Computed values

We ran r2SCAN on Mo replacing Ru at the coincidence heterointerface of RuAl(110) and the Si-terminated (111) face of 3C-SiC (ground-state solute site, one solute per 1.64 nm² of interface, lattice-matched at 13:20 surface cells with a 16.1° twist, SiC strained by 0.8% and -1.3%) (remark: an idealized interface, with no sites tried inside the SiC; the host has moments that may be an artifact) and found that its volume of the Voronoi polyhedron around the Mo solute is 14.8 Å3.